Simulation summary

[GGA-PBEsol] β-Si3N4(0001) with NH2 and NH coverages of 6.0 and 6.0 nm⁻², band of the N-H stretch of hydrogen-bonded NH2 bonded to Si (the higher in wavenumber of 2 such; one mode per cell) at the reacting site before the step N-H* + N-Hf(NH2)3* → (N)2Hf(NH2)2* + NH3 (earlier: HfCl4 binds at N-H and loses Cl as HCl, then NH3 replaces the grafted group's Cl with NH2, releasing HCl (three times)), 1.5 nm² surface cell (remark: not checked against measurements; rough, from few k-points): IR intensity per cell summed over both in-plane directions = 1100 km/mol
[GGA-PBEsol] hydroxylated α-Al2O3(0001), with 15.3 bridging OH per nm², band of the antisymmetric Mo-F stretch of F bonded to Mo (one mode per cell) at the reacting site after the step O-H* + O-MoF5* → (O)2MoF4* + HF (earlier: MoF6 binds at O-H and loses F as HF), 1.4 nm² cell (remark: not checked against measurements; the product may have lower forms; less sure, as it couples to atoms that were held): IR intensity per cell with the field normal to the surface = 0.0 km/mol
[r2SCAN+rVV10] silicon (100)-(2×1) surface with one NH2 group and one hydrogen atom per dimer and the groups lined up on one side of the row, band of the symmetric N-H stretch of NH2 bonded to Si (4 modes per cell), 1.2 nm² surface cell (remark: not checked against measurements): IR intensity per cell with the field normal to the surface = 15 km/mol
[GGA-PBEsol] α-cristobalite SiO2(101) with a single-silanol density of 4.9 nm⁻², band of the antisymmetric Hf-Cl stretch of Cl bonded to Hf (one mode per cell) at the reacting site after the step Mg-O-H* + HfCl4 → Mg-O-HfCl3* + HCl (earlier: MgCp2 binds at O-H and loses Cp as CpH, then H2O replaces the grafted group's Cp with OH, releasing CpH), 1.6 nm² surface cell (remark: not checked against measurements; the product may have lower forms; less sure, as it couples to atoms that were held; rough, from few k-points): IR intensity per cell summed over both in-plane directions = 12 km/mol
[r2SCAN+rVV10] clean Ru(0001), band of the symmetric N-H stretch of NH2 bonded to two Ru (2 modes per cell) at the reacting site after the step N2H4 → NH2* + NH2* (N2H4 dissociates at its N-N bond), 1.0 nm² surface cell (remark: not checked against measurements; the product may have lower forms): IR intensity per cell with the field normal to the surface = 1.3 km/mol
[rev-vdW-DF2] Mo(110), with half a layer of O in threefold hollows (2×1), band of the symmetric Mo-N stretch of N bonded to two C and two Mo (mixed with the torsion of CH3 bonded to N; motion of the slab's own bonds; one mode per cell) at the reacting site after the step SiMe3(NMe2) → SiMe3* + NMe2*, 1.1 nm² cell (remark: not checked against measurements; the product may have lower forms; less sure, as it couples to atoms that were held): IR intensity per cell with the field normal to the surface = 1.3 km/mol
[r2SCAN+rVV10] a-InGaZnO4 terminated by OH at an areal density of 6.9 nm⁻², band of the bend of OH bonded to Ga (mixed with the bend of OH bonded to two Zn; one mode per cell) at the reacting site before the step O-SiH2(NEt2)* + H2O → O-SiH2(OH)* + HNEt2 (earlier: SiH2(NEt2)2 binds at O-H and loses NEt2 as HNEt2), 1.2 nm² surface cell (remark: not checked against measurements; one small patch, and a learned potential made the glass): IR intensity per cell with the field normal to the surface = 5.6 km/mol
[GGA-PBEsol] clean Ir(111), band of the umbrella of CH3 bonded to Ir (one mode per cell) at the reacting site before the step Me* + H* → CH4 (earlier: CH4 dissociates at a bond to H), 1.0 nm² surface cell (remark: not checked against measurements): IR intensity per cell with the field normal to the surface = 0.9 km/mol